{"compound": "amorphous SiO2 with 4.1 OH per 100 Å² of surface", "system": "(1-ethyl-1,4-cyclohexadiene)(ethylbenzene)ruthenium adsorbed on a full inhibitor layer of trimethoxy(propyl)silane (bound by Si(nPr)(OMe)3 + H* → SiC5H13O2* + CH4O; 2.8 per nm²), surface cell area 1.45 nm², p = 10 Pa", "method": "transition-state theory on HSE06-D3(BJ)//r2SCAN+rVV10", "remark": "not checked against measurements; crowded by its periodic images; one patch of a glass that a learned potential made; the slab has a lower form; with estimated vibrations", "lg θeq for molecular adsorption at 250 °C, with no reactions considered": -9.6}
{"compound": "amorphous Si3N4 with 4.3 NH2 and 4.3 NH per nm²", "system": "HfCl4 adsorbed on a full inhibitor layer of hexafluoroacetylacetone (enol) (bound by Hhfac + NH2* → C5HO2F6* + NH3; 1.7 per nm²), 1.16 nm² cell, gas at 10 Pa", "method": "transition-state theory on optB88-vdW//r2SCAN+rVV10", "remark": "not checked against measurements; one patch of a glass that a learned potential made; the slab has a lower form; with estimated vibrations", "lg θeq for molecular adsorption at 250 °C, with no reactions considered": -6.6}
{"compound": "bare Ru(0001) slab", "system": "bis(ethylcyclopentadienyl)ruthenium adsorbed on a full inhibitor layer of bis(dimethylamino)dimethylsilane (bound by SiMe2(NMe2)2 → SiC6H17N2* + ½ H2; 1.9 per nm²), less one molecule per cell,, surface cell area 1.57 nm², p = 10 Pa", "method": "transition-state theory on optB88-vdW//r2SCAN+rVV10", "remark": "not checked against measurements; with estimated vibrations", "lg θeq for molecular adsorption at 250 °C, with no reactions considered": -2.5}